First-principles data

KLaTe₂ in R-3m
functional: AMSET without the carriers' screening of phonons (r2SCAN's bands fitted to HSE06's, with spin-orbit coupling)
polar optical phonon (POP) fraction of intrinsic electron scattering at 900 K: 96 %
best-to-worst-axis S²σ ratio at 900 K from AMSET, at the electron concentration that maximizes the best-axis S²σ: 3.2
n-type PF_max at 900 K (AMSET, best axis): 11.3 μW/(cm K²)
electrical conductivity σ calculated with AMSET for 10¹⁹ cm⁻³ electron doping at 900 K: 9 S/cm
AMSET-calculated mobility at 900 K for an electron concentration of 10¹⁹ cm⁻³: 6 cm²/Vs

Bi₃Mo₂SbO₁₂ in P1
functional: AMSET without the carriers' screening of phonons (r2SCAN's bands fitted to HSE06's, with spin-orbit coupling)
polar optical phonon (POP) fraction of intrinsic electron scattering at 900 K: 88 %
best-to-worst-axis S²σ ratio at 900 K from AMSET, at the electron concentration that maximizes the best-axis S²σ: 39.8
n-type PF_max at 900 K (AMSET, best axis): 4.6 μW/(cm K²)
electrical conductivity σ calculated with AMSET for 10¹⁹ cm⁻³ electron doping at 900 K: 1 S/cm
AMSET-calculated mobility at 900 K for an electron concentration of 10¹⁹ cm⁻³: 1 cm²/Vs

BaCu₂SnSe₄ (CBTSe) in Ama2
functional: AMSET without the carriers' screening of phonons (r2SCAN's bands fitted to HSE06's, with spin-orbit coupling)
polar optical phonon (POP) fraction of intrinsic electron scattering at 900 K: 91 %
best-to-worst-axis S²σ ratio at 900 K from AMSET, at the electron concentration that maximizes the best-axis S²σ: 4.0
n-type PF_max at 900 K (AMSET, best axis): 8.8 μW/(cm K²)
electrical conductivity σ calculated with AMSET for 10¹⁹ cm⁻³ electron doping at 900 K: 23 S/cm
AMSET-calculated mobility at 900 K for an electron concentration of 10¹⁹ cm⁻³: 14 cm²/Vs

Cs2SiSe3 in C2/m
functional: AMSET without the carriers' screening of phonons (r2SCAN's bands fitted to HSE06's, with spin-orbit coupling)
polar optical phonon (POP) fraction of intrinsic electron scattering at 900 K: 99 %
best-to-worst-axis S²σ ratio at 900 K from AMSET, at the electron concentration that maximizes the best-axis S²σ: 4.6
n-type PF_max at 900 K (AMSET, best axis): 0.9 μW/(cm K²)
electrical conductivity σ calculated with AMSET for 10¹⁹ cm⁻³ electron doping at 900 K: 1 S/cm
AMSET-calculated mobility at 900 K for an electron concentration of 10¹⁹ cm⁻³: 1 cm²/Vs

KPt₂Se₃ in R-3m
functional: AMSET without the carriers' screening of phonons (r2SCAN's bands fitted to HSE06's, with spin-orbit coupling)
polar optical phonon (POP) fraction of intrinsic electron scattering at 900 K: 92 %
best-to-worst-axis S²σ ratio at 900 K from AMSET, at the electron concentration that maximizes the best-axis S²σ: 2.0
n-type PF_max at 900 K (AMSET, best axis): 23.1 μW/(cm K²)
electrical conductivity σ calculated with AMSET for 10¹⁹ cm⁻³ electron doping at 900 K: 43 S/cm
AMSET-calculated mobility at 900 K for an electron concentration of 10¹⁹ cm⁻³: 27 cm²/Vs

HgZn3Se4 in Pmn21
functional: AMSET without the carriers' screening of phonons (r2SCAN's bands fitted to HSE06's, with spin-orbit coupling)
polar optical phonon (POP) fraction of intrinsic electron scattering at 900 K: 96 %
best-to-worst-axis S²σ ratio at 900 K from AMSET, at the electron concentration that maximizes the best-axis S²σ: 1.3
n-type PF_max at 900 K (AMSET, best axis): 4.9 μW/(cm K²)
electrical conductivity σ calculated with AMSET for 10¹⁹ cm⁻³ electron doping at 900 K: 122 S/cm
AMSET-calculated mobility at 900 K for an electron concentration of 10¹⁹ cm⁻³: 76 cm²/Vs

calcite-type GaBO3 in R-3c
functional: AMSET without the carriers' screening of phonons (r2SCAN's bands fitted to HSE06's, with spin-orbit coupling)
polar optical phonon (POP) fraction of intrinsic electron scattering at 900 K: 94 %
best-to-worst-axis S²σ ratio at 900 K from AMSET, at the electron concentration that maximizes the best-axis S²σ: 2.8
n-type PF_max at 900 K (AMSET, best axis): 3.5 μW/(cm K²)
electrical conductivity σ calculated with AMSET for 10¹⁹ cm⁻³ electron doping at 900 K: 8 S/cm
AMSET-calculated mobility at 900 K for an electron concentration of 10¹⁹ cm⁻³: 5 cm²/Vs

chalcopyrite magnesium silicon phosphide
functional: AMSET without the carriers' screening of phonons (r2SCAN's bands fitted to HSE06's, with spin-orbit coupling)
polar optical phonon (POP) fraction of intrinsic electron scattering at 900 K: 92 %
best-to-worst-axis S²σ ratio at 900 K from AMSET, at the electron concentration that maximizes the best-axis S²σ: 1.5
n-type PF_max at 900 K (AMSET, best axis): 27.2 μW/(cm K²)
electrical conductivity σ calculated with AMSET for 10¹⁹ cm⁻³ electron doping at 900 K: 72 S/cm
AMSET-calculated mobility at 900 K for an electron concentration of 10¹⁹ cm⁻³: 45 cm²/Vs

SrB₂O₄ (strontium metaborate) in Pbcn
functional: AMSET without the carriers' screening of phonons (r2SCAN's bands fitted to HSE06's, with spin-orbit coupling)
polar optical phonon (POP) fraction of intrinsic electron scattering at 900 K: 97 %
best-to-worst-axis S²σ ratio at 900 K from AMSET, at the electron concentration that maximizes the best-axis S²σ: 2.5
n-type PF_max at 900 K (AMSET, best axis): 2.4 μW/(cm K²)
electrical conductivity σ calculated with AMSET for 10¹⁹ cm⁻³ electron doping at 900 K: 6 S/cm
AMSET-calculated mobility at 900 K for an electron concentration of 10¹⁹ cm⁻³: 4 cm²/Vs

CaNb₂O₆ (calcium metaniobate) in Pbcn
functional: AMSET without the carriers' screening of phonons (r2SCAN's bands fitted to HSE06's, with spin-orbit coupling)
polar optical phonon (POP) fraction of intrinsic electron scattering at 900 K: 96 %
best-to-worst-axis S²σ ratio at 900 K from AMSET, at the electron concentration that maximizes the best-axis S²σ: 21.5
n-type PF_max at 900 K (AMSET, best axis): 2.5 μW/(cm K²)
electrical conductivity σ calculated with AMSET for 10¹⁹ cm⁻³ electron doping at 900 K: 0.00 S/cm
AMSET-calculated mobility at 900 K for an electron concentration of 10¹⁹ cm⁻³: 0.0 cm²/Vs

La₃AlTe₆ in Cmc2₁
functional: AMSET without the carriers' screening of phonons (r2SCAN's bands fitted to HSE06's, with spin-orbit coupling)
polar optical phonon (POP) fraction of intrinsic electron scattering at 900 K: 96 %
best-to-worst-axis S²σ ratio at 900 K from AMSET, at the electron concentration that maximizes the best-axis S²σ: 4.0
n-type PF_max at 900 K (AMSET, best axis): 8.6 μW/(cm K²)
electrical conductivity σ calculated with AMSET for 10¹⁹ cm⁻³ electron doping at 900 K: 10 S/cm
AMSET-calculated mobility at 900 K for an electron concentration of 10¹⁹ cm⁻³: 6 cm²/Vs

BiAlTeO6 in P312
functional: AMSET without the carriers' screening of phonons (r2SCAN's bands fitted to HSE06's, with spin-orbit coupling)
polar optical phonon (POP) fraction of intrinsic electron scattering at 900 K: 97 %
best-to-worst-axis S²σ ratio at 900 K from AMSET, at the electron concentration that maximizes the best-axis S²σ: 1.6
n-type PF_max at 900 K (AMSET, best axis): 3.1 μW/(cm K²)
electrical conductivity σ calculated with AMSET for 10¹⁹ cm⁻³ electron doping at 900 K: 4 S/cm
AMSET-calculated mobility at 900 K for an electron concentration of 10¹⁹ cm⁻³: 3 cm²/Vs

RbZn₄P₃ in P4/mmm
functional: AMSET without the carriers' screening of phonons (r2SCAN's bands fitted to HSE06's, with spin-orbit coupling)
polar optical phonon (POP) fraction of intrinsic electron scattering at 900 K: 89 %
best-to-worst-axis S²σ ratio at 900 K from AMSET, at the electron concentration that maximizes the best-axis S²σ: 71.5
n-type PF_max at 900 K (AMSET, best axis): 8.4 μW/(cm K²)
electrical conductivity σ calculated with AMSET for 10¹⁹ cm⁻³ electron doping at 900 K: 34 S/cm
AMSET-calculated mobility at 900 K for an electron concentration of 10¹⁹ cm⁻³: 21 cm²/Vs

La₃InTe₆ in Cmc2₁
functional: AMSET without the carriers' screening of phonons (r2SCAN's bands fitted to HSE06's, with spin-orbit coupling)
polar optical phonon (POP) fraction of intrinsic electron scattering at 900 K: 97 %
best-to-worst-axis S²σ ratio at 900 K from AMSET, at the electron concentration that maximizes the best-axis S²σ: 5.1
n-type PF_max at 900 K (AMSET, best axis): 10.6 μW/(cm K²)
electrical conductivity σ calculated with AMSET for 10¹⁹ cm⁻³ electron doping at 900 K: 9 S/cm
AMSET-calculated mobility at 900 K for an electron concentration of 10¹⁹ cm⁻³: 6 cm²/Vs

MgZnS2 in P-4m2
functional: AMSET without the carriers' screening of phonons (r2SCAN's bands fitted to HSE06's, with spin-orbit coupling)
polar optical phonon (POP) fraction of intrinsic electron scattering at 900 K: 96 %
best-to-worst-axis S²σ ratio at 900 K from AMSET, at the electron concentration that maximizes the best-axis S²σ: 1.0
n-type PF_max at 900 K (AMSET, best axis): 3.8 μW/(cm K²)
electrical conductivity σ calculated with AMSET for 10¹⁹ cm⁻³ electron doping at 900 K: 43 S/cm
AMSET-calculated mobility at 900 K for an electron concentration of 10¹⁹ cm⁻³: 27 cm²/Vs

Cu2AlBSe4 in I-4, temperature: 900, carriers: electrons, doping: 19
functional: r2SCAN meta-GGA
polar optical phonon (POP) fraction of intrinsic electron scattering at 900 K: 88 %
electron POP scattering rate at 900 K (undoped crystal): 83.7 per ps
electron DP constant: 7.0 eV
optical dielectric constant (AMSET input): 7.8
static permittivity entered in the AMSET transport calculation: 9.5
effective polar phonon frequency in energy units: 42 meV